Calculated properties

With PBEsol, we obtain for Pt8Sn (I4/mmm) a formation energy from the elements of -0.2 eV atom⁻¹.